Calculated properties

tetragonal Ga₂GeTe [I-42d] was studied in a learned potential, on slabs that it relaxed and DFT didn't, where its Wulff-averaged surface energy from slabs optimized by a machine learning interatomic potential without DFT relaxation equals 0.78 J/m^2, its Wulff area fraction of the main facet family from slabs relaxed with a machine-learning potential but not with DFT equals 39 %, its equilibrium morphology flatness from MLFF-optimised slabs without DFT re-optimisation equals 1, its Wulff shape elongation (MLIP-relaxed slabs, no DFT relaxation) equals 1.06 and its Wulff shape sphericity (MLIP-relaxed slabs, no DFT relaxation) equals 0.96. β-SrGe(PO₄)₂ was studied in a learned potential, on slabs that it relaxed and DFT didn't, where its Wulff-averaged surface energy from slabs optimized by a machine learning interatomic potential without DFT relaxation equals 0.85 J/m^2, its Wulff area fraction of the main facet family from slabs relaxed with a machine-learning potential but not with DFT equals 59 %, its equilibrium morphology flatness from MLFF-optimised slabs without DFT re-optimisation equals 1.43, its Wulff shape elongation (MLIP-relaxed slabs, no DFT relaxation) equals 1.05 and its Wulff shape sphericity (MLIP-relaxed slabs, no DFT relaxation) equals 0.835.